Simulation summary

According to r²SCAN+rVV10, the etch step (*O)3SiF + H2O(g) + H2O(g) → (*O)2SiF(OH) + *OH + H2O(g) (H2O breaking the Si-O back bond, with a second H2O as the proton's relay) on SiO2(101) surface in the α-cristobalite phase with a silanol number of 4.9 OH/nm² (single silanols) (1.63 nm² cell) has a calculated gap of the thin slab with its surface states (before the step) of 6.68 eV, a calculated gap of the thin slab with its surface states (at the transition state) of 6.35 eV and a calculated gap of the thin slab with its surface states (after the step, with any gaseous product gone) of 6.55 eV. At the HSE06-D3(BJ)//r²SCAN+rVV10 level, the etch step (*O)(*Si)(*SiCl)SiCl + Cl2(g) → (*O)(*Si)SiCl2 + *SiCl2 (Cl2 breaking the Si-Si dimer bond; O inserted in one of its back bonds) on Si(100)-2×1 with the dangling bond of every dimer atom saturated by one Cl (1.18 nm² cell) (remark: its k-points omit Γ, so the gap may be too wide) shows a calculated gap of the thin slab with its surface states (before the step) of 2.16 eV, a highest occupied level of the slab (before the step, relative to vacuum) of -6.61 eV, a lowest unoccupied level of the slab (before the step, relative to vacuum) of -4.45 eV and a calculated gap of the thin slab with its surface states (at the transition state) of 1.71 eV.